Computed values

[PBE0-D4//rev-vdW-DF2] solid Al2Ni(acac)4(OiPr)4, molecular crystal, space group Ccce, 2 formula units per primitive cell (remark: the same calculation in rev-vdW-DF2 missed its lab check on differences between like compounds): static sublimation energy (no vibrations) = 162.3 kJ/mol, sublimation enthalpy at 298 K = 160.1 kJ/mol, D4 dispersion part of the static sublimation energy = 198.5 kJ/mol
[optB88-vdW//rev-vdW-DF2] Si₂H₆ on F/Mo(110) at an F precoverage of 7.1 atoms/nm², surface cell area 1.12 nm² (remark: the same calculation in rev-vdW-DF2 missed its lab check on clean surfaces; the layer rearranges into a higher form than its reference, and a lower one may exist; an adsorbate has partly split; an adsorbed state may be short-lived; it may split as it lands): adsorption energy (negative if bound) = -3.13 eV